Simulation summary

the Si(NH2)3-N(SiH3)2 + H3O⁺ acid hydrolysis reaction in water (Si–N cleavage, silicon nitride cluster model) (3 further explicit waters, etchant at 1 mol/L, associative path) was studied in ωB97M-V/C-PCM//B3LYP-D4 (remark: this method missed its lab check), where its Gibbs energy of the third intermediate relative to the separated reactants (adduct, 25 °C) equals -99.4 kJ/mol, its Gibbs energy of the fourth intermediate relative to the separated reactants (adduct, 25 °C) equals -19.6 kJ/mol, its Gibbs energy of the fifth transition state relative to the separated reactants (H transfer, 25 °C) equals -16.4 kJ/mol, its Gibbs energy of the fifth intermediate relative to the separated reactants (adduct, 25 °C) equals -34.5 kJ/mol, its Gibbs energy of the sixth transition state relative to the separated reactants (Si-N breaks, 25 °C) equals -27.3 kJ/mol and its Gibbs energy of the product complex relative to the separated reactants (25 °C) equals -108.0 kJ/mol. Within LC-ωPBE-D3(BJ)/SMD//B3LYP-D4, the aqueous-phase H3O⁺-promoted hydrolysis of the Si–O linkage in a Si(NH2)3-OSiH3 cluster representing silicon oxynitride (3 further explicit waters, etchant at 1 mol/L, associative path) (remark: this method missed its lab check) is found to have a Gibbs energy of the third intermediate relative to the separated reactants (adduct, 25 °C) of -115.7 kJ/mol, a Gibbs energy of the fourth transition state relative to the separated reactants (2 H transfers, 25 °C) of -19.1 kJ/mol, a Gibbs energy of the fourth intermediate relative to the separated reactants (adduct, 25 °C) of -16.0 kJ/mol, a Gibbs energy of the fifth transition state relative to the separated reactants (Si-O breaks, 25 °C) of -8.7 kJ/mol and a Gibbs energy of the product complex relative to the separated reactants (25 °C) of -74.1 kJ/mol. Within ωB97M-V/C-PCM//B3LYP-D4, the aqueous cleavage of the Si-O bond of SiF3-OSi(OH)3 (a cluster model of SiO2) by water (helped by NH4⁺) (3 further explicit waters, etchant at 1 mol/L, associative path) (remark: this method missed its lab check) is found to have a Gibbs energy of the third intermediate relative to the separated reactants (adduct, 25 °C) of 37.7 kJ/mol, a Gibbs energy of the fourth transition state relative to the separated reactants (Si-O breaks, 25 °C) of 48.6 kJ/mol and a Gibbs energy of the product complex relative to the separated reactants (25 °C) of 38.0 kJ/mol. aqueous Si-N scission of Si(NH2)2(OH)-NHSiH3 (SiN cluster model) by 2 HF (3 further explicit waters, etchant at 1 mol/L, its parts already together, associative path) was studied in LC-ωPBE-D3(BJ)/SMD//B3LYP-D4 (remark: this method missed its lab check), where its Gibbs energy of the third intermediate relative to the separated reactants (adduct, 25 °C) equals -104.2 kJ/mol, its Gibbs energy of the fourth intermediate relative to the separated reactants (adduct, 25 °C) equals -65.5 kJ/mol, its Gibbs energy of the fifth transition state relative to the separated reactants (H transfer, 25 °C) equals -60.5 kJ/mol, its Gibbs energy of the fifth intermediate relative to the separated reactants (adduct, 25 °C) equals -63.8 kJ/mol, its Gibbs energy of the sixth transition state relative to the separated reactants (Si-N breaks, 25 °C) equals -49.9 kJ/mol and its Gibbs energy of the product complex relative to the separated reactants (25 °C) equals -129.1 kJ/mol. Within DLPNO-CCSD(T)/CBS//B3LYP-D4 plus ωB97M-V/SMD solvation, the reaction of HF2⁻(aq) with the low-k SiOCH model cluster Si(OH)F2-CH3 that cleaves the Si–C bond (3 further explicit waters, etchant at 1 mol/L, associative path) (remark: this method missed its lab check) is found to have a Gibbs energy of the third intermediate relative to the separated reactants (adduct, 25 °C) of 18.7 kJ/mol, a Gibbs energy of the fourth transition state relative to the separated reactants (Si-C breaks and H transfer, 25 °C) of 128.6 kJ/mol and a Gibbs energy of the product complex relative to the separated reactants (25 °C) of -110.3 kJ/mol. Within DLPNO-CCSD(T)/CBS//B3LYP-D4 plus ωB97M-V/SMD solvation, Si–N bond cleavage in Si(OH)3-NHCH3 (a cluster model of SiCN) by F⁻ in aqueous solution (3 further explicit waters, etchant at 1 mol/L, associative path) (remark: this method missed its lab check) is found to have a Gibbs energy of the third intermediate relative to the separated reactants (adduct, 25 °C) of 1.4 kJ/mol, a Gibbs energy of the fourth transition state relative to the separated reactants (Si-N breaks, 25 °C) of 11.8 kJ/mol and a Gibbs energy of the product complex relative to the separated reactants (25 °C) of -1.4 kJ/mol. HF-induced splitting of Si(OSiH3)F2-OSiH3 (SiO2 model cluster) at its Si–O bond under aqueous conditions (6 further explicit waters, etchant at 1 mol/L, associative path) was studied in PBE0-D3(BJ)/SMD//B3LYP-D4 (remark: this method missed its lab check), where its Gibbs energy of the third intermediate relative to the separated reactants (adduct, 25 °C) equals 38.6 kJ/mol, its Gibbs energy of the fourth transition state relative to the separated reactants (Si-O breaks, 25 °C) equals 49.9 kJ/mol and its Gibbs energy of the product complex relative to the separated reactants (25 °C) equals 26.9 kJ/mol. the SiON wet-etch step in which HF and H3O⁺ jointly cleave the Si-O bond of the model cluster Si(NHSiH3)2(OH)-OSiH3 in water (3 further explicit waters, etchant at 1 mol/L, its parts already together, associative path) was studied in LC-ωPBE-D3(BJ)/SMD//B3LYP-D4 (remark: this method missed its lab check), where its Gibbs energy of the third intermediate relative to the separated reactants (adduct, 25 °C) equals -36.8 kJ/mol, its Gibbs energy of the fourth intermediate relative to the separated reactants (adduct, 25 °C) equals -7.3 kJ/mol, its Gibbs energy of the fifth transition state relative to the separated reactants (Si-O breaks, 25 °C) equals 10.8 kJ/mol and its Gibbs energy of the product complex relative to the separated reactants (25 °C) equals -13.4 kJ/mol. Within PBE0-D3(BJ)/SMD//B3LYP-D4, the aqueous cleavage of the Si-O bond of Si(OSiH3)2F-OSiH3 (a cluster model of SiO2) by NH3 (3 further explicit waters, etchant at 1 mol/L, associative path) (remark: this method missed its lab check) is found to have a Gibbs energy of the third intermediate relative to the separated reactants (adduct, 25 °C) of 71.2 kJ/mol, a Gibbs energy of the fourth intermediate relative to the separated reactants (adduct, 25 °C) of 70.8 kJ/mol and a Gibbs energy of the product complex relative to the separated reactants (25 °C) of 36.2 kJ/mol. Within LC-ωPBE-D3(BJ)/SMD//B3LYP-D4, the Hf-O cleavage reaction in the wet etch of Hf silicate by aqueous HF2⁻ (model cluster Hf(OH)3-OSi(OH)3) (3 further explicit waters, etchant at 1 mol/L, a path on which the metal first binds the new group) (remark: this method missed its lab check; includes the metal's uptake of water; the metal may hold too few waters; forms with a further bridge, which can be much lower, were left out) is found to have a Gibbs energy of the third intermediate relative to the separated reactants (with the bond whole and a new group other than water on the metal, 25 °C) of -83.6 kJ/mol and a Gibbs energy of the product complex relative to the separated reactants (25 °C) of -90.4 kJ/mol. H3PO4-mediated Si–O bond hydrolysis in Si(OSiH3)2(OCH3)–OSiH3 (SiO2 cluster model) in water (3 further explicit waters, etchant at 1 mol/L, associative path) was studied in r2SCAN-D4/SMD//B3LYP-D4 (remark: this method missed its lab check), where its Gibbs energy of the third intermediate relative to the separated reactants (adduct, 25 °C) equals 64.4 kJ/mol, its Gibbs energy of the fourth transition state relative to the separated reactants (Si-O breaks and 3 H transfers, 25 °C) equals 97.4 kJ/mol and its Gibbs energy of the product complex relative to the separated reactants (25 °C) equals 33.8 kJ/mol. Within ωB97M-V/SMD//B3LYP-D4, the Si–N bond-breaking reaction of Si(NHSiH3)3-NH2 (a cluster representing silicon nitride) with HF and H3PO4 in water (3 further explicit waters, etchant at 1 mol/L, its parts already together, associative path) (remark: this method missed its lab check) is found to have a Gibbs energy of the third intermediate relative to the separated reactants (adduct, 25 °C) of -58.3 kJ/mol, a Gibbs energy of the fourth transition state relative to the separated reactants (Si-O breaks, 25 °C) of -15.0 kJ/mol, a Gibbs energy of the fourth intermediate relative to the separated reactants (adduct, 25 °C) of -56.2 kJ/mol, a Gibbs energy of the fifth transition state relative to the separated reactants (H transfer, 25 °C) of -41.4 kJ/mol, a Gibbs energy of the fifth intermediate relative to the separated reactants (adduct, 25 °C) of -41.7 kJ/mol and a Gibbs energy of the sixth transition state relative to the separated reactants (Si-N breaks, 25 °C) of -20.7 kJ/mol. Within DLPNO-CCSD(T)/CBS//B3LYP-D4 plus ωB97M-V/SMD solvation, the reaction in water of the NH2O⁻ anion with the silicon nitride model compound SiF3-NHSiH3 to break the Si–N bond (3 further explicit waters, etchant at 1 mol/L, associative path) (remark: this method missed its lab check) is found to have a Gibbs energy of the third intermediate relative to the separated reactants (adduct, 25 °C) of -22.0 kJ/mol, a Gibbs energy of the fourth intermediate relative to the separated reactants (adduct, 25 °C) of -38.6 kJ/mol, a Gibbs energy of the fifth intermediate relative to the separated reactants (adduct, 25 °C) of -75.3 kJ/mol and a Gibbs energy of the product complex relative to the separated reactants (25 °C) of -84.1 kJ/mol. neutral Si–N bond hydrolysis in Si(NH2)3–N(CH3)SiH3 (SiCN cluster model) in water (3 further explicit waters, in pure water, associative path) was studied in LC-ωPBE-D3(BJ)/SMD//B3LYP-D4 (remark: this method missed its lab check), where its Gibbs energy of the third intermediate relative to the separated reactants (adduct, 25 °C) equals 51.4 kJ/mol, its Gibbs energy of the fourth transition state relative to the separated reactants (Si-N breaks, 25 °C) equals 67.1 kJ/mol and its Gibbs energy of the product complex relative to the separated reactants (25 °C) equals -50.2 kJ/mol. the aqueous cleavage of the Mo-O bond of MoO2(OH)-OMoO2OH (a cluster model of MoO3) by two HF (3 further explicit waters, etchant at 1 mol/L, its parts already together, a path on which the metal first binds the new group) was studied in r2SCAN-D4/SMD//B3LYP-D4 (remark: this method missed its lab check; includes the metal's uptake of water; the metal may hold too few waters; forms with a further bridge, which can be much lower, were left out), where its Gibbs energy of the third intermediate relative to the separated reactants (with the bond whole and a new group other than water on the metal, 25 °C) equals -24.1 kJ/mol and its Gibbs energy of the product complex relative to the separated reactants (25 °C) equals -3.4 kJ/mol. HF-mediated Si–N bond cleavage in the Si(NH2)3-N(SiH3)2 cluster model of SiN_x in water (3 further explicit waters, etchant at 1 mol/L, associative path) was studied in LC-ωPBE-D3(BJ)/SMD//B3LYP-D4 (remark: this method missed its lab check), where its Gibbs energy of the third intermediate relative to the separated reactants (adduct, 25 °C) equals -52.1 kJ/mol, its Gibbs energy of the fourth transition state relative to the separated reactants (2 H transfers, 25 °C) equals 13.5 kJ/mol, its Gibbs energy of the fourth intermediate relative to the separated reactants (adduct, 25 °C) equals 9.6 kJ/mol and its Gibbs energy of the product complex relative to the separated reactants (25 °C) equals -70.6 kJ/mol. Within ωB97M-V/SMD//B3LYP-D4, the aqueous cleavage of the Ge-O bond of GeCl3-OGeH3 (a cluster model of GeO2) by H2O2 (keeping its O-O bond) (3 further explicit waters, etchant at 1 mol/L, associative path) (remark: this method missed its lab check) is found to have a Gibbs energy of the third intermediate relative to the separated reactants (adduct, 25 °C) of 36.8 kJ/mol, a Gibbs energy of the fourth transition state relative to the separated reactants (Ge-O forms, 25 °C) of 42.5 kJ/mol, a Gibbs energy of the fourth intermediate relative to the separated reactants (adduct, 25 °C) of 33.8 kJ/mol, a Gibbs energy of the fifth intermediate relative to the separated reactants (adduct, 25 °C) of 53.1 kJ/mol, a Gibbs energy of the sixth intermediate relative to the separated reactants (adduct, 25 °C) of 30.8 kJ/mol and a Gibbs energy of the seventh transition state relative to the separated reactants (Ge-O breaks, 25 °C) of 60.0 kJ/mol. the aqueous cleavage of the Si-N bond of Si(NH2)3-N(SiH3)2 (a cluster model of silicon nitride) by NH2OH (by its O) (3 further explicit waters, etchant at 1 mol/L, associative path) was studied in ωB97M-V/C-PCM//B3LYP-D4 (remark: this method missed its lab check), where its Gibbs energy of the third intermediate relative to the separated reactants (adduct, 25 °C) equals 11.5 kJ/mol, its Gibbs energy of the fourth transition state relative to the separated reactants (Si-N breaks, 25 °C) equals 73.1 kJ/mol and its Gibbs energy of the product complex relative to the separated reactants (25 °C) equals -13.2 kJ/mol. the oxidative attack of aqueous HO2⁻ on the In–P bond of the In(OH)2(H2O)–PH2 cluster model of InP (3 further explicit waters, etchant at 1 mol/L, multistep oxidation) was studied in PBE0-D3(BJ)/SMD//B3LYP-D4 (remark: this method missed its lab check; includes the metal's uptake of water; the metal may hold too few waters), where its Gibbs energy of the third intermediate relative to the separated reactants (with the bond whole and a new group other than water on the metal after the oxidant has split, 25 °C) equals -313.0 kJ/mol, its Gibbs energy of the fourth transition state relative to the separated reactants (In-P breaks, 25 °C) equals -306.1 kJ/mol and its Gibbs energy of the product complex relative to the separated reactants (25 °C) equals -331.4 kJ/mol. Within LC-ωPBE-D3(BJ)/SMD//B3LYP-D4, the Zr–O cleavage reaction Zr(OH)3–OSi(OH)3 + H2O2 in water (zirconium silicate cluster model, O–O bond unbroken) (3 further explicit waters, etchant at 1 mol/L, a path on which the metal first binds the new group) (remark: this method missed its lab check; includes the metal's uptake of water; the metal may hold too few waters; forms with a further bridge, which can be much lower, were left out) is found to have a Gibbs energy of the third intermediate relative to the separated reactants (with the bond whole and a new group other than water on the metal, 25 °C) of -8.8 kJ/mol, a Gibbs energy of the fourth transition state relative to the separated reactants (Zr-O breaks, 25 °C) of 6.4 kJ/mol and a Gibbs energy of the product complex relative to the separated reactants (25 °C) of -2.5 kJ/mol. Within ωB97M-V/SMD//B3LYP-D4, the SiON wet-etch step in which HF and H3O⁺ jointly cleave the Si-O bond of the model cluster Si(NH2)2(OH)-OSiH3 in water (3 further explicit waters, etchant at 1 mol/L, its parts already together, associative path) (remark: this method missed its lab check) is found to have a Gibbs energy of the third intermediate relative to the separated reactants (adduct, 25 °C) of -110.9 kJ/mol, a Gibbs energy of the fourth intermediate relative to the separated reactants (adduct, 25 °C) of -81.8 kJ/mol, a Gibbs energy of the fifth intermediate relative to the separated reactants (adduct, 25 °C) of -86.6 kJ/mol, a Gibbs energy of the sixth transition state relative to the separated reactants (Si-O breaks, 25 °C) of -76.3 kJ/mol and a Gibbs energy of the product complex relative to the separated reactants (25 °C) of -102.9 kJ/mol. the reaction in water of the OH⁻ anion with the silicon nitride model compound Si(NH2)F2-N(SiH3)2 to break the Si–N bond (3 further explicit waters, etchant at 1 mol/L, associative path) was studied in ωB97M-V/C-PCM//B3LYP-D4 (remark: this method missed its lab check), where its Gibbs energy of the third intermediate relative to the separated reactants (adduct, 25 °C) equals -62.5 kJ/mol, its Gibbs energy of the fourth intermediate relative to the separated reactants (adduct, 25 °C) equals 1.5 kJ/mol, its Gibbs energy of the fifth transition state relative to the separated reactants (Si-N breaks, 25 °C) equals 4.9 kJ/mol and its Gibbs energy of the product complex relative to the separated reactants (25 °C) equals -73.8 kJ/mol. Within ωB97M-V/C-PCM//B3LYP-D4, Si-N bond breaking by HF(aq) plus H3O⁺(aq) in SiCN modeled as a Si(NH2)3-NHCH3 cluster (3 further explicit waters, etchant at 1 mol/L, its parts already together, associative path) (remark: this method missed its lab check) is found to have a Gibbs energy of the third intermediate relative to the separated reactants (adduct, 25 °C) of -129.1 kJ/mol, a Gibbs energy of the fourth transition state relative to the separated reactants (Si-F forms, 25 °C) of -93.0 kJ/mol, a Gibbs energy of the fourth intermediate relative to the separated reactants (adduct, 25 °C) of -172.5 kJ/mol, a Gibbs energy of the fifth transition state relative to the separated reactants (Si-N breaks, 25 °C) of -134.4 kJ/mol and a Gibbs energy of the product complex relative to the separated reactants (25 °C) of -217.2 kJ/mol. the rupture of the Si–N linkage of SiF3-NHSiH3, a molecular model of silicon nitride, by HF together with acetic acid in aqueous medium (3 further explicit waters, etchant at 1 mol/L, its parts already together, associative path) was studied in LC-ωPBE-D3(BJ)/SMD//B3LYP-D4 (remark: this method missed its lab check), where its Gibbs energy of the third intermediate relative to the separated reactants (adduct, 25 °C) equals -57.2 kJ/mol, its Gibbs energy of the fourth transition state relative to the separated reactants (Si-N breaks and H transfer, 25 °C) equals -12.2 kJ/mol and its Gibbs energy of the product complex relative to the separated reactants (25 °C) equals -61.2 kJ/mol.